Computed values

CdClF (space group R-3m)
functional: HSE06+D3
net moment: 0.00 μB per atom

V2O5 (space group P2_12_12_1)
functional: r2SCAN+U
net moment: 0.00 μB per atom

Zr7N8 (space group P-1)
functional: r²SCAN
net moment: 0.00 μB per atom

NiRh2O6 (space group P4_2/mnm)
functional: r²SCAN
net moment: 0.23 μB per atom

Pd8AlSi3 (space group Pm-3m)
functional: r²SCAN
net moment: 0.00 μB per atom

Sn2GeWSe5 (space group Pc)
functional: HSE06+D3
net moment: 0.00 μB per atom

Tl3Si26 (space group P-3m1)
functional: GGA-PBEsol
net moment: 0.00 μB per atom

KInGe4Se9S (space group C2)
functional: r2SCAN+rVV10
net moment: 0.00 μB per atom

Ba2HfZrPd4 (space group P4/mmm)
functional: r²SCAN
net moment: 0.00 μB per atom

Nb7V8SiO32 (space group P1)
functional: r2SCAN+U
remark: the magnetic order is undecided
net moment: 0.15 μB per atom

TiRhZn (space group P-3m1)
functional: r²SCAN
net moment: 0.00 μB per atom

RbTi2W3N6 (space group P-6m2)
functional: r²SCAN
remark: the magnetic order is undecided
net moment: 0.09 μB per atom